Formula & Symmetry & System & Method & v$_{L}$ (polycrystal) [km/s] & Polycrystalline shear wave velocity [km/s] & Debye temperature from elastic wave velocities [K] \\
\hline
ordered Y$_{3}$In$_{0.5}$Ga$_{0.5}$C & Fm$\bar{3}$m & cell parameters taken from Y$_{6}$AlGaC$_{2}$ & PBEsol & 5.682 & 3.526 & 410.4 \\